Computed values

The etch step *OH + *OH → *O + H2O(g) (H2O forming from OH and a neighbouring OH; once the site has reacted with 2 HF) on bare MgO(100) (1.41 nm² cell) was studied in r²SCAN+rVV10 (remark: the initial surface may have a lower form; the saddle covers only a later part of the step), where its zero-point correction to the activation barrier equals -0.03 eV.

Within r²SCAN-D4/SMD//B3LYP-D4, aq. H$_2$O$_2$ oxidation of GeH$_2$(OH)-TeGeH$_3$ (Ge-Te bond, GeTe cluster model) (3 extra explicit H2O, [etchant] = 1 M, multistep oxidation, not the lowest path found) (remark: this method missed its lab check) is found to have a Gibbs free energy of activation ΔG‡ at 25 °C for the greatest climb from the reactants or any previously reached minimum of 57.2 kJ mol⁻¹.

interstitial H at the metastable form of the coincidence interface of C54 TiSi2(001) with N-terminated wurtzite AlN(000-1) (0.79 nm² per solute atom, 4:9 coincidence of surface unit cells, 0.1° in-plane rotation, strain in AlN of 2.5% and 1.9%, a-axis shortest and c-axis longest) was studied in r²SCAN (remark: not checked against measurements; an idealized interface, with no sites tried inside the AlN; the clean interface may be only metastable), where its interstitial segregation energy from bulk TiSi$_2$ at the lowest-energy segregation site (negative if exothermic) equals -0.91 eV.

Within optB88-vdW//rev-vdW-DF2, the reaction Ru(EtCp)2* → Ru(EtCp)* + (EtCp)* on Ru(0001) (remark: this method puts whole depositions too far uphill) is found to have a ΔE$_{rxn}$ (species adsorbed separately) of -2.22 eV.

The vacancy-hafnium pair ($\mathrm{Va_{Zn}}$–$\mathrm{Hf_{In}}$) in ZnGaInO$_4$ (P2/m, No. 10) (Ga and Zn ordered in rows, charge 0, spin 1/2, on the In site with 6 O at a mean 2.19 Å, about C1 symmetry, nucleus: Hf with 7 O at 2.00 to 2.44 Å, part of the defect, 4.31 Å from the atom with the most spin) was studied in HSE (remark: this charge is never the stable one; the isotropic part lacks core polarization), where its ¹⁷⁷Hf isotropic hyperfine parameter a$_{iso}$ equals -0.31 MHz and its ¹⁷⁷Hf anisotropic hyperfine parameter b (A∥ = a + 2b) equals 0.08 MHz.

An In atom (with a share of the trapped electrons; neighbours O at 2.05, 2.10 and 2.15 Å; nearest metal In at 2.81 Å; 3.07 Å from the defect) at interstitial H (charge -1; as a hydroxyl; nearest metals In at 2.6 Å, In at 2.6 Å, Ga at 2.7 Å, Zn at 2.8 Å and In at 3.1 Å) in amorphous In-Ga-Zn oxide (In:Ga:Zn = 3:1:2) was studied in r²SCAN (remark: a learned potential made the glass; it may ionize in a larger cell; metals trap two of the electrons, and in HSE06 such forms are almost never as stable as charge +1), where its Δn$_s$ in the atomic sphere relative to the same atom without the defect equals 0.18.

Within ωB97X-D3(BJ), the gas-phase abstraction GaF3 + H → GaF2 + HF is found to have a Δ$_r$S(298 K, 1 bar) of 45.7 J/(mol K) and a zero-point energy difference (products minus reactants) of 17.0 kJ mol⁻¹.

Within GGA-PBEsol, Ca-substituted polar orthorhombic HfO$_2$ with Ca on 3.12% of cation sites and 1.56% of the O sites vacant to compensate it (ε = -3% (biaxial), (001) film, Hf$_{31}$CaO$_{63}$ SQS supercell, uniform P reversal, spacer and polar layers trading places) (remark: the same calculation in r2SCAN+rVV10 missed its lab check; real films switch at far lower fields) is found to have a forward-switching intrinsic E$_c$, from the steepest gradient of the energy–polarization path of 14.7 MV/cm and an intrinsic E$_c$ from the steepest slope of the path (backward) of 14.1 MV/cm.

the gas-phase dissociative electron attachment e⁻ + SnH2(OMe)2 → SnH(OMe)2 + H⁻ was studied in PBE0-D3(BJ)//ωB97X-D3(BJ) (remark: not checked against measurements), where its 0 K thermochemical limit for the reaction equals 2.34 eV.

Ce-doped polar orthorhombic HfO$_2$ (Pca2₁) with Ce on 25% of cation sites (stress-free cell, one SQS of composition Hf$_{24}$Ce$_8$O$_{64}$, uniform +P to -P reversal, polar ↔ spacer layers) was studied in r²SCAN+rVV10, where its average anion displacement during polarization switching, measured against the cations equals 0.487 angstrom and its effective anion charge averaged over the switching path equals -1.92 e.

trisilylamine adsorbed on bare rutile SnO2(110) (molecularly adsorbed at 0.78 per nm²) was studied in ωB97M-V//r²SCAN+rVV10 (remark: not checked against measurements; depends on the slab's thickness; at best metastable, as a reacted form is lower in r2SCAN+rVV10), where its adsorbate binding energy E$_b$ (more negative = stronger binding) equals -1.86 eV.

The etch reaction CuCl2(s) + CH4(g) → CuCl(CH3)(g) + HCl(g) of bulk CuCl$_2$ crystal (C2/m) was studied in r²SCAN+rVV10, where its overall reaction energy per removed atom equals 3.51 eV.

Within B2GP-PLYP-D3(BJ)//ωB97X-D3(BJ), the gas-phase electron-impact dissociative ionization e + MoO$_2$(NH$_2$)$_2$ → MoO(NH$_2$)$_2$⁺ + O + 2e (remark: not checked against measurements) is found to have a 0 K thermochemical limit for the reaction of 13.84 eV.

Within ωB97M(2)//PBE0-D3(BJ), the gas-phase reaction EtCpH → EtCp + H (EtCpH: 1-ethylcyclopentadiene) (remark: not checked against measurements) is found to have a ΔH$_{rxn}$ at 298 K of 339.7 kJ mol⁻¹.

Within harmonic transition-state theory on rev-vdW-DF2, AlH$_2$I(ads) → AlHI(ads) + H(ads) on NiAl(110) with mixed Al/Ni termination (remark: this method missed its lab check on barriers) is found to have a log10(k$_1$/s⁻¹), forward step, T = 200 °C of 13.0, a log10(k$_1$/s⁻¹), forward step, T = 300 °C of 13.1, a log10(k$_1$/s⁻¹), forward step, T = 400 °C of 13.1, a log10 of the backward rate constant in site⁻¹ s⁻¹ at 300 °C and unit coverages of 10.5 and a log₁₀ of the surface reaction probability per collision from the gas phase at 300 °C of 0.0.

Within r²SCAN+rVV10, wurtzite AlN co-doped with B (12.5% of cation sites) and Gd (12.5% of cation sites) (zero stress, one Al$_{36}$B$_6$Gd$_6$N$_{48}$ special quasirandom structure (SQS)) is found to have a mean Z* of N normal to the c axis of -2.65 e and a mean Born effective charge of nitrogen parallel to the c axis of -2.77 e.